{"formula": "orthorhombic AgCa", "sg": "#63", "case": "(100) slab, 6.1 Å film", "xc": "DFT-PBEsol", "density of states within about 0.2 eV of the Fermi energy [states/eV per atom]": 0.675}
{"formula": "monoclinic Al₂GaIn₃As₂Sb₄", "sg": "#5", "xc": "DFT (r2SCAN)", "calculated electronic band gap [eV]": 0.00}
{"formula": "rhombohedral ordered In₀.₅Ga₀.₅AlO₃", "sg": "#146", "case": "point defect Si_Al (site 2 of 2), 1 in 8", "xc": "DFT-PBEsol", "a-axis lattice constant [Å]": 5.038, "cell length c [Å]": 13.26, "mean dopant–neighbour distance over the 6 closest atoms [Å]": 1.839, "relative change in mean atomic volume [%]": 0.044}
{"formula": "triclinic ordered In₀.₅Ga₀.₅AlSe₃", "sg": "#1", "xc": "DFT-PBEsol", "formation energy [eV/atom]": -0.66}